Computed values

[hybrid DFT (HSE06)] C dangling bond (backed by three Si, a C adatom over a second-layer C) with added H near the interface of SiO2 on the polar faces of 4H-SiC, 0.4 Å into a-SiO2 from interface 1, SiO2/4H-SiC(0001) (Si face) (remark: one site in one model; this method missed its lab check): C-13 A_iso for the atom with the most unpaired spin in the +1 charge state = 28.5 MHz